Computed values

Within transition-state theory on optB88-vdW//r2SCAN+rVV10, the reaction O-[C3H9Si]* + MoCl5 → O-MoCl4* + [C3H9Si]Cl at a full inhibitor layer of (dimethylamino)trimethylsilane (bound by SiMe3(NMe2) + H* → SiC3H9* + C2H7N; 2.0 per nm²) on β-Si3N4(0001) with 6.0 OH and 6.0 NH per nm² (1.50 nm² cell, gas at 10 Pa) (remark: not checked against measurements; from a constrained structure, not a true saddle; the separated products may be too high; the slab has a lower form; with estimated vibrations) is found to have a lg(r_net / s⁻¹) per site, competing pathways excluded, T = 250 °C of -15.4, a lg(r_net / s⁻¹) per site, competing pathways excluded, T = 400 °C of -12.1 and a lg(r_net / s⁻¹) per site, competing pathways excluded, T = 550 °C of -10.0.
the surface reaction Ti(C2H5)F3(ads) + H(ads) → TiF3(ads) + C2H6(ads) on γ-TiAl(110), Al-terminated was studied in RPBE//rev-vdW-DF2 (remark: a much lower path may exist), where its reaction barrier referenced to the separately adsorbed reactants equals 1.03 eV.
A nearest-neighbor C_{N}–H_{i} pair in wurtzite aluminium nitride in P63mc (charge -1, spin 1/2, about Cs symmetry, nucleus: Al with 1 H at 1.80 Å, 3 N at 1.92 Å and 1 C at 1.96 Å, 1.8 Å from the atom with the most spin) was studied in r2SCAN on HSE06 geometries (remark: this charge is never the stable one; the isotropic part lacks core polarization), where its isotropic component of the aluminum-27 hyperfine interaction equals 13.2 MHz and its axial part b of the aluminum-27 hyperfine interaction (A∥ = A_iso + 2b) equals 2.88 MHz.
Within r2SCAN+rVV10//rev-vdW-DF2, an adlayer of atomic Cl on Cu(111) (0.9 nm² cell) (remark: at best metastable in rev-vdW-DF2; lies above a mixture of thinner and denser layers in rev-vdW-DF2) is found to have a mean energy of formation per adsorbate from Cl2(g) at 11.1 per nm² of -1.49 eV.
Within harmonic transition-state theory on rev-vdW-DF2, the reaction MoCp2Cl* + Al(CH3)3Cl* → Mo(CH3)Cp2Cl* + Al(CH3)2Cl* on Mo(110) (remark: this method missed its lab check on barriers; close to its periodic image, so may depend on the cell's size; the barrier may be far too high, as the path may not begin at the reactant's lowest pose; only an estimate, as no saddle converged) is found to have a log10 of the backward rate constant in site⁻¹ s⁻¹ at 300 °C and unit coverages of -14.8.
the gas-phase dissociative ionization e⁻ + InMe(OH)2 → InMe(OH)⁺ + OH + 2 e⁻ was studied in B2GP-PLYP-D3(BJ)//ωB97X-D3(BJ) (remark: not checked against measurements), where its thermochemical threshold at 0 K equals 10.36 eV.
The point defect B_{P} in zinc-blende indium(III) phosphide in F-43m was studied in r2SCAN+rVV10 with HSE06 band edges, where its E(-/2-) - E_VBM equals 0.67 eV and its E_CBM - E(-/2-) equals 0.74 eV.
Within ωB97M-V//ωB97X-D3(BJ), the gas-phase dissociation BiPh3⁺ → BiPh2 + Ph⁺ (remark: not checked against measurements) is found to have an energy change on dissociation at 0 K of 3.12 eV.
H_{i} migration in cubic titanium mononitride in Fm-3m was studied in r2SCAN (remark: not checked against measurements), where its activation barrier for 3D migration neglecting zero-point vibrational energy equals 0.43 eV and its 3D migration energy barrier Em with zero-point correction equals 0.37 eV.
the reaction CF3OCF=CF2(g) + e⁻ → CF3OCCF2⁺(g) + F(g) + 2e⁻ (parent molecule: perfluoro(methyl vinyl ether)) was studied in B2GP-PLYP-D3(BJ)//ωB97X-D3(BJ) (remark: this method's mean absolute error is over its lab check's limit), where its thermochemical threshold at 0 K equals 14.11 eV.
An H atom (neighbours Ga at 1.71 Å (which has 3 O), In at 1.99 Å (5 O); nearest O at 2.65 and 2.70 Å) at an O vacancy holding one H (charge 0; as H on metal; the missing O was bonded to 1 In and 2 Ga; nearest metals Ga at 1.6 Å, Ga at 1.9 Å, In at 2.5 Å, Zn at 3.3 Å and In at 3.5 Å) in a-InGaZnO (In:Ga:Zn = 1:3:2) was studied in LAK on r2SCAN geometries (remark: a learned potential made the glass; it may ionize in a larger cell; this form is never the stable one in HSE06), where its spin-up minus spin-down s-electron count in the atomic PAW sphere equals 0.039 electrons.
HCO adsorbed on Sc/Si-terminated ScSi(010) (axes c < a < b) was studied in r2SCAN+rVV10//rev-vdW-DF2 (remark: the same calculation in rev-vdW-DF2 missed its lab check; the program warned about an electronic state), where its ΔEf (vs. CH4(g), H2O(g), H2(g)) equals 0.82 eV.